compound, symmetry, functional, result
trigonal Al3As2Sb, "P3m1, trigonal", DFT-r2SCAN, K_0 68 GPa
trigonal Si2GeSn, "P3m1, trigonal", DFT-r2SCAN, cell length a 4.078 Å; c lattice constant 13.44 Å; ρ_calc 4.246 g/cm^3; average distance from each atom to its closest neighbor 2.433 Å
orthorhombic NiIrGeSi, "Pmc2_1, orthorhombic", HISS, computed energy gap 0.0 eV
ScBiAl2O6, R3, DFT (LDA), formation energy from the elements -3.0 eV atom⁻¹